r2SCAN+rVV10 predicts that orthorhombic La2CuScS5 in Cmc2_1 (non-spin-polarized) has a density of 4.82 g/cm³ and an E_coh of 5.68 eV per atom.
DFT (r2SCAN) gives triclinic InB in P-1 a density of 5.78 g/cm³, an E_coh of 4.26 eV per atom and an electronic density of states at the Fermi level N(E_F) of 0.21 per eV per atom.
r2SCAN+rVV10 gives triclinic LaRe2As5 in P-1 (non-spin-polarized) a density of 8.92 g/cm³, an E_coh of 4.97 eV per atom and an electronic density of states at the Fermi level N(E_F) of 0.126 per eV per atom.
r2SCAN+rVV10 predicts that monoclinic Ta(CN2)N in C2/m has a density of 5.88 g/cm³, an energy above the convex hull of competing phases of 130 meV/atom and an E_coh of 6.67 eV per atom.
DFT (r2SCAN) gives orthorhombic TiCrSi2 in Cmmm a density of 4.81 g/cm³, an energy above the convex hull of competing phases of 51 meV/atom, an E_coh of 4.87 eV per atom and an electronic density of states at the Fermi level N(E_F) of 0.48 per eV per atom.
r2SCAN+rVV10 predicts that trigonal Cu3In2Sb4 in P3 has a density of 6.56 g/cm³, an energy above the convex hull of competing phases of 58 meV/atom, an E_coh of 3.24 eV per atom and an electronic density of states at the Fermi level N(E_F) of 0.20 per eV per atom.
DFT (r2SCAN) predicts that monoclinic SrInRhO4 in P2_1/c has a density of 7.06 g/cm³ and an energy above the convex hull of competing phases of 22 meV/atom.
DFT (r2SCAN) predicts that tetragonal Heusler Rh2CoSb has a density of 11.02 g/cm³, an energy above the convex hull of competing phases of 46 meV/atom, an E_coh of 4.78 eV per atom and an electronic density of states at the Fermi level N(E_F) of 0.30 per eV per atom.
DFT (r2SCAN) predicts that orthorhombic Ta3BC2 in Pmmm has a density of 14.25 g/cm³, an energy above the convex hull of competing phases of 17 meV/atom, an E_coh of 8.28 eV per atom and an electronic density of states at the Fermi level N(E_F) of 0.27 per eV per atom.
r2SCAN+U predicts that trigonal MnOs2O6 in P-31m has a density of 8.70 g/cm³ and an energy above the convex hull of competing phases of 72 meV/atom.
DFT (r2SCAN) gives hexagonal Co2TiIn in P6_3/mmc a density of 7.80 g/cm³, an energy above the convex hull of competing phases of 170 meV/atom, an E_coh of 4.23 eV per atom and an electronic density of states at the Fermi level N(E_F) of 0.59 per eV per atom.
r2SCAN+U predicts that monoclinic BaFe6As4O20 in Pm has a density of 3.89 g/cm³.
r2SCAN+rVV10 gives cubic AcAs in Fm-3m a density of 7.59 g/cm³ and an E_coh of 5.23 eV per atom.
DFT (r2SCAN) predicts that Tl4TiO4 in P-1 has a density of 8.34 g/cm³, an energy above the convex hull of competing phases of 34 meV/atom and an E_coh of 4.28 eV per atom.
r2SCAN+rVV10 predicts that CuAu2GeP2 in Cmmm has a density of 9.31 g/cm³, an energy above the convex hull of competing phases of 169 meV/atom, an E_coh of 3.79 eV per atom and an electronic density of states at the Fermi level N(E_F) of 0.34 per eV per atom.
r2SCAN+rVV10 gives monoclinic Ge2S4F in P2_1/c a density of 2.99 g/cm³, an energy above the convex hull of competing phases of 19 meV/atom and an E_coh of 3.79 eV per atom.